Simulation summary

compound & space group & system & theory & volume occupied by a single inserted Cu atom [Å³] & Cu-induced change in net cell magnetic moment (one atom added) [μ_B] \\
\hline
Cd3Zn2TeSe4 & Imm2 & interstitial Cu & r2SCAN meta-GGA & 17.4 & 0.00 \\
Cd$_{3}$BeSe$_{4}$ & P-43m, No. 215 & point defect Cu$_{\mathrm{i}}$ & r2SCAN+rVV10 & 16.6 & 0.00 \\
ZnHfN2 & P3m1 & interstitial Cu & r2SCAN meta-GGA & 7.0 & 0.00 \\
MgHg3Te4 & P-43m & interstitial Cu & r2SCAN+rVV10 & -6.5 & 0.00 \\
columbite-type MgV$_{2}$O$_{6}$ & Pbcn, No. 60 & point defect Cu$_{\mathrm{i}}$ & r2SCAN meta-GGA & 36.1 & 1 \\
Pt$_{13}$B$_{2}$ & P-1, No. 2 & point defect Cu$_{\mathrm{i}}$ & r2SCAN meta-GGA & -0.6 & 0.00 \\
Hf$_{7}$SiO$_{16}$ & P1, No. 1 & point defect Cu$_{\mathrm{i}}$ & r2SCAN meta-GGA & 24.2 & 1 \\
Sc$_{4}$C$_{3}$ & I-43d, No. 220 & point defect Cu$_{\mathrm{i}}$ & r2SCAN meta-GGA & 21.7 & 0.98 \\